Computed values

Al2 Cu1 Ni1 Pt1 in No. 156, (11$\bar{2}$0)-oriented surface, slab thickness = 4.1 Å / PBEsol / specific surface energy 1.64 J m-2
t-ZrO$_2$, (100)-oriented surface, slab thickness = 5.4 Å / HSEsol / computed smallest direct gap 4.054 eV; vs measured: ZrO2 (tetragonal, P42/nmc): smallest direct gap = 5.87 eV (film, nanostructure, 5 nm layers in Al2O3 nanolaminate, Al2O3 absorption subtracted, optical transmission and reflection)
ordered W$_{0.5}$Mo$_{0.5}$Te$_2$, Bi dopant on a Mo site (BiMo) in a sheet, 1 of 6 replaced / PBE / unit-cell edge length a 3.534 Å / b lattice parameter 6.455 Å / thickness t measured between outermost atomic centres 4.207 Å / average distance from the dopant site to its 8 nearest neighbors 3.155 Å / per-atom area change ΔA/A$_0$ 3.128 %
Hf1 S1 Se1 in No. 156, Cl dopant on a Se site (ClSe), 1 of 9 replaced / PBE+D3(BJ) / computed largest eigenvalue gap in the neighborhood of the Fermi level 0.670 eV / computed energy separation between the highest filled and lowest empty states 0.000 eV
Al2 B1 In2 P5 in No. 8, (010)-oriented surface, slab thickness = 5.8 Å / LDA / VBM depth below vacuum 5.48 eV
O1 Se1 Zr1 in No. 129, (100)-oriented surface, slab thickness = 7.3 Å / r²SCAN / EA 3.89 eV
ordered Mg$_{0.5}$Cd$_{0.5}$I$_2$, atomically thin sheet / LDA / VBM depth below vacuum 6.43 eV
Co1 Fe1 Ge1 V1 in No. 216 / PBE (remark: doubtful: the average over energy may be far from the value at the Fermi level itself, and can even change the other way) / spin polarisation near the Fermi level 53.96 %
Ca6As3BrCl2 in P31m / PBEsol / formation energy -1.62 eV per atom
ordered W$_{0.5}$Mo$_{0.5}$N in No. 156 / SevenNet-l3i5 (machine-learned potential) / bulk modulus B 288 GPa
Si-III, (001)-oriented surface, H-passivated thin film, t = 10.0 Å / optB86b-vdW / EA 4.03 eV
ordered Hf$_{0.5}$Ti$_{0.5}$SSe in No. 6, Bi dopant on a Se site (BiSe) (next to 1 Hf and 2 Ti), 1 of 8 replaced / LDA (remark: doubtful: it includes the strain energy of another functional's geometry) / substitution energy E$_{sub}$ 2.12 eV